CrNi$_{2}$ (Immm), at the lattice parameters of MoNi$_{2}$ | HSE | theoretical bandgap energy: 0.0 eV
TiAl$_{7}$ (Fm-3m) | HSE | theoretical bandgap energy: 0.0 eV
ordered Mg$_{0.5}$Zn$_{0.5}$S$_{0.5}$Se$_{0.5}$ (R3m) | HSEsol | theoretical bandgap energy: 2.6 eV
SrMn$_{2}$H$_{6}$ (P6/mmm) | r²SCAN+SOC | theoretical bandgap energy: 0.0 eV
Ti$_{2}$CoAl$_{3}$ (P4/mmm) | HISS | theoretical bandgap energy: 0.0 eV
B$_{3}$Sb$_{2}$P (Cmc2$_{1}$) | LDA | theoretical bandgap energy: 0.9 eV
KCuCdS2 (Cmme) | HSE | theoretical bandgap energy: 3.0 eV
WTaTe$_{4}$ (R3m) | r²SCAN+rVV10 | theoretical bandgap energy: 0.0 eV
Ag$_{5}$Sn (R32) | r²SCAN+SOC | theoretical bandgap energy: 0.0 eV
BaSr2O3 (P-3m1) | DSH | theoretical bandgap energy: 5.6 eV
Ca$_{2}$MgSi$_{3}$ (R-3m) | vdW-DF3-opt1 | theoretical bandgap energy: 0.0 eV
Fr$_{2}$NbSeCl$_{5}$ (I4mm), -3% strain applied along the [001] axis | HSE | theoretical bandgap energy: 2.6 eV
Cs$_{2}$TeCl$_{4}$I$_{2}$ (I4/mmm), at p = 1.5 GPa | HSE | theoretical bandgap energy: 2.1 eV
Br (I4/m) | LDA | theoretical bandgap energy: 0.9 eV
CuGaTe2 (R-3m) | HSE | theoretical bandgap energy: 0.0 eV [experiment: CuGaTe2 (chalcopyrite, I-42d): band gap = 1.24 eV (direct)]
Ba$_{6}$HfO$_{8}$ (Fm-3m) | GGA-PBEsol | theoretical bandgap energy: 2.6 eV